DFT (r2SCAN) gives the point defect V_Ni× in CaNi₃ in #166 (6c position, (x, y, z) = (0, 0, 0.33), nickel-rich environment) a formation energy without structural relaxation of 1.12 eV and a ΔM_net of -0.3 Bohr magnetons. hybrid DFT (HSE06) gives the (001) surface of Ba3Tb2O5Cl2 in I4/mmm (ending in Cl over Ba, from the bulk band edges) (remark: 4f levels left out) an E_vac − E_CBM of 1.46 eV. hybrid DFT (HSE06) predicts that the point defect Hᵢ in tetragonal erbium pyrogermanate (remark: 4f levels left out) has a transition level (-1/+1) above E_v of 4.39 eV and a transition level (-1/+1) below E_c of 1.38 eV. r2SCAN+rVV10 predicts that a dilute Mn solute in chalcopyrite CdSnAs2 in I-42d (remark: it replaces Cd; with a chemical potential of -0.52 eV for the replaced atom) has a heat of solution with respect to the pure elemental solute of -0.60 eV. hybrid DFT (HSE06) gives a (100) slab of Ca₃Mn₂O₇ in #36 (terminated by O over Ca, from the bulk band edges) an IP of 5.07 eV. r2SCAN with HSE06 band edges predicts that the point defect O_P in FPSrZn in #129 (remark: further charges may be stable) has a transition level (-1/+1) above E_v of 1.30 eV and a transition level (-1/+1) below E_c of 0.41 eV. hybrid DFT (HSE06) predicts that the point defect Er_Zn in AsGe₂P₃Zn₂ in #5 (remark: 4f levels left out) has a donor level (0/+1) above E_v of 1.64 eV, a donor ionization energy (0/+1) of 0.16 eV, an acceptor ionization energy (-1/0) of 1.77 eV and an acceptor level (-1/0) below E_c of 0.03 eV. DFT (r2SCAN) predicts that a (210) slab of cubic barium zirconate (terminated by ZrO₂ over BaO and, on the other side, terminated by BaO over ZrO₂) has an averaged surface energy E_surf of 1.46 J/m2, an energy of occupied surface states above the valence band maximum of 0.31 eV, an offset of the empty surface band minimum below the bulk CBM of 0.18 eV and a mean surface stress (f_xx + f_yy)/2 (tension positive) of 1.1 N/m. hybrid DFT (HSE06) predicts that a random alloy of Bi1.792Sb0.208S3 in Pnma has a calculated E_g^SOC of 1.49 eV, a calculated minimum direct band gap of 2.05 eV, a calculated band-gap bowing of 0.69 eV and an optical bowing coefficient including spin–orbit interaction of 0.83 eV. r2SCAN+rVV10 predicts that the (31-2) surface of In4Se3S2 in C2/m (ending in S over In4Se3) has an outward displacement of the outermost S atoms relative to the slab centre of 0.61 Å. r2SCAN with HSE06 band edges gives As on Nb's site in ferroelectric LiNbO3 in R3c a no. of unpaired electrons for defect charge +4 of 0.00, a no. of unpaired electrons for defect charge +1 of 1, a no. of unpaired electrons for defect charge 0 of 0.00 and a no. of unpaired electrons for defect charge -2 of 0.00. DD-RSH-CAM gives the point defect Li_Zn in minrecordite C₂CaO₆Zn (remark: further charges may be stable) an acceptor ionization energy (-1/0) of 2.17 eV and an acceptor level (-1/0) below E_c of 6.80 eV. hybrid DFT (HSE06) predicts that the point defect O_Se in Bi₂O₂Se₃Sr₂ in #12 (site multiplicity 4, Wyckoff letter i, coordinates 0.37, 0, 0.29) (remark: further charges may be stable) has a transition level (0/+2) above E_v of 0.16 eV, a transition level (0/+2) below E_c of 1.53 eV, a transition level (-2/0) above E_v of 1.33 eV and a transition level (-2/0) below E_c of 0.36 eV. r2SCAN with HSE06 band edges gives the point defect F_S in AlCu₂InS₄ in #121 (in the growth regime where the defect forms most readily) a ΔE_f(q = +1) with the Fermi energy at the VBM of 0.79 eV, a ΔE_f(q = 0) with the Fermi energy at the VBM of 1.96 eV and a ΔE_f(q = -1) with the Fermi energy at the VBM of 3.20 eV. r2SCAN with HSE06 band edges gives the point defect V_I in B₅IO₉Ra₂ in #34 (site 2b, x/a = 0, y/b = 0.5, z/c = -0.13) a donor level (0/+1) above E_v of 3.55 eV, a donor ionization energy (0/+1) of 1.79 eV, an acceptor ionization energy (-1/0) of 5.09 eV and an acceptor level (-1/0) below E_c of 0.26 eV. r2SCAN+rVV10 gives electron self-trapping in antifluorite potassium hexachloroplatinate a polaron binding energy of 0.26 eV, a level position below the CBM of 1.20 eV and a lattice distortion energy of 0.94 eV. DFT (r2SCAN) predicts that electron self-trapping in Li₂O₂Pd in #71 has a polaron binding energy of 0.45 eV, a level position below the CBM of 1.32 eV, a lattice distortion energy of 0.87 eV and an activation energy for hopping of 0.26 eV. r2SCAN+rVV10 gives Bi₂Co₃S₂ in #12 a net magnetic moment μ of 0.00 μB per atom. r2SCAN+rVV10 with HSE06 band edges predicts that the point defect Ag_Mg in AgAlMg₂Te₄ in #121 (remark: further charges may be stable) has a no. of unpaired electrons for defect charge 0 of 1 and a no. of unpaired electrons for defect charge -1 of 0.00. DFT (r2SCAN) gives the point defect V_O× in CuO₇P₂Sr in #14 (in the oxygen-rich limit, 4e position at fractional coordinates 0.48, 0.64, 0.15) a formation enthalpy of 4.14 eV. r2SCAN+rVV10 with HSE06 band edges predicts that Th on Sr's site in Rb2SrThS4 in P2/m (in the growth that favours it most) (remark: further charges may be stable) has a defect formation enthalpy with the Fermi energy at midgap of -1.98 eV. DFT (r2SCAN) gives a (011̄2) slab of Cu₂Mn₃NiO₈ in #166 (terminated by half a plane of Cu over 2 O, from the bulk band edges) an E_vac − E_CBM of 4.58 eV. hybrid DFT (HSE06) predicts that Ge on Ga's site next to Mn on Ga's site in wurtzite GaN in P63mc has a binding energy of the complex (energy released on pairing) for E_F at the VBM of -0.75 eV, a binding energy of the complex (energy released on pairing) for E_F at midgap of 0.52 eV, a binding energy of the complex (energy released on pairing) for E_F at the CBM of 0.53 eV and a binding energy of the complex (energy released on pairing) for neutral defects of 2.12 eV. r2SCAN with HSE06 band edges predicts that the point defect In_Li in AsInLi₄O₆ in #5 (2a (0, 0.67, 0)) (remark: further charges may be stable) has a no. of unpaired electrons for defect charge +2 of 0.00 and a no. of unpaired electrons for defect charge +1 of 1. r2SCAN+U gives MgO₈V₃Zn₂ in #12 an enthalpy of formation of -2.40 eV/atom. DFT (r2SCAN) predicts that a (0001) slab of CuPbYb in #194 (terminated by half a plane of Yb over CuPb) has an outward displacement of the outermost Yb atoms relative to the slab centre of -0.29 Å. r2SCAN with HSE06 band edges gives the point defect Cl_O in pseudowollastonite-type barium germanate in #15 (8f (0.22, 0.41, 0.39)) a transition level (-1/+1) above E_v of 3.18 eV and a transition level (-1/+1) below E_c of 2.24 eV. r2SCAN with HSE06 band edges predicts that V on Ca's site in CaB2C2 in I4/mcm has a no. of unpaired electrons for defect charge +1 of 2 and a no. of unpaired electrons for defect charge 0 of 3. r2SCAN+rVV10 predicts that a neutral F vacancy in SrBiS2F in P4/nmm (F-rich) has a formation energy without structural relaxation of 5.80 eV. hybrid DFT (HSE06) predicts that a random solid solution of B₀.₀₃₃In₀.₉₆₇N in #186 has a calculated E_g^SOC of 0.75 eV and a calculated band-gap bowing of 7.33 eV. hybrid DFT (HSE06) predicts that the V_N–O_N center in β-silicon nitride in #176 (remark: O_N–v_N(-2) has rearranged away from the named sites) has a net magnetic moment of the defect with charge -2 of 0 Bohr magnetons. r2SCAN with HSE06 band edges predicts that the point defect Oᵢ in barium trimolybdate in #14 has a PL band width W(300 K) for electron capture by the +1 state of 0.77 eV.